Y2ZrO5 in Pnma; r2SCAN; distance to the next valence band: 0.09 eV